Simulation summary

Compound & Symmetry & Case & Method & Remark & Result & experimental value \\
\hline
rhombohedral CdZn4SeTe4 & R3m & (10-10) biaxial strain, ε = -2.4% & DFT-r2SCAN & - & atomic volume 27.8 Å3/atom & - \\
LiLa2CuO2Se2 & P-4m2 & - & DFT-r2SCAN & - & theoretical density 6.062 g/cm3; mean nearest-neighbour distance 2.445 Å; cell length a 4.076 Å; lattice parameter c 8.872 Å; mean bond length between the Se site and its 4 nearest neighbours 2.511 Å & - \\
rhombohedral MgTl2O2 & R-3m & - & r2SCAN+D3(BJ) & - & atomic volume 16.6 Å3/atom & - \\
hexagonal Nb4TiCN4 & P-6m2 & - & PET-OMat-S (machine-learned potential) & - & atomic volume 11.0 Å3/atom & - \\
tetragonal Ga2AlBP4 & P-42m & - & DFT-r2SCAN & - & min. optical phonon freq. at Γ (imag. as negative) 117.2 1/cm & - \\
monoclinic Cu2SiS3 & - & ε_[001] = +2.4%, uniaxial & DFT-r2SCAN & without LO-TO splitting & highest Γ-point phonon frequency 550 1/cm & - \\
double perovskite strontium aluminum tantalate & - & - & DFT-HSE06 & - & calculated energy band gap 5.21 eV & - \\
monoclinic TlCdFCl2 & P21/m & - & rVV10 & without LO-TO splitting & highest Γ-point phonon frequency 338 1/cm & - \\
Sr2CaTe3 & P-3m1 & - & GW (G0W0@PBE) & - & calculated min. direct gap 3.772 eV & - \\
monoclinic PbCdSn2Se4 & P2/m & ε_[100] = +0.75%, uniaxial & HISS & - & energy relative to the unstrained structure 0.264 meV atom⁻¹; uniaxial stress σ (positive in tension) 0.428 GPa & - \\
tetragonal tantalum tetratelluride & P4/mcc & [001] axis strained by +1.6%, remaining dimensions unchanged & optB88-vdW & - & energy relative to the unstrained structure 2.427 meV atom⁻¹; uniaxial stress σ (positive in tension) 1.542 GPa & - \\
tetragonal MgAl8 & I4/mmm & - & DFT-r2SCAN & without LO-TO splitting & highest Γ-point phonon frequency 309 1/cm & - \\
cubic CaThF6 & Fm-3m & - & optB86b-vdW & doubtful & reciprocal of the direction-averaged inverse hole effective mass 2.080 m₀ & - \\
cubic dimagnesium germanide & - & - & PET-MAD-S 1.6 (machine-learned potential) & - & min. optical phonon freq. at Γ (imag. as negative) 217.0 1/cm & - \\
monoclinic Co2NiAl3 & C2/m & - & PET-OMat-S (machine-learned potential) & - & isotropic shear modulus μ (Hill approximation) 70.80 GPa; Young's modulus E in the Hill approximation 183.8 GPa; isotropic Poisson ratio (VRH) 0.298; v_L (polycrystal) 6.486 km s⁻¹; transverse sound velocity v_t of the polycrystalline aggregate 3.479 km s⁻¹; Θ_D (elastic) 502.7 K & - \\
stannite Cu2HgSnSe4 & I-42m & ε_[110] = +1.5%, uniaxial & DFT-r2SCAN & - & cell length a 5.910 Å; lattice parameter c 11.36 Å; theoretical density 6.380 g/cm3; mean nearest-neighbour distance 2.477 Å; minimum first-shell distance around Hg 2.690 Å; first-shell Hg bond distance (max.) 2.693 Å & unstrained Cu2HgSnSe4 (tetragonal, I-42m): a = 5.825 Å, density = 6.514 g/cm³ (calculated from X-ray lattice parameters) \\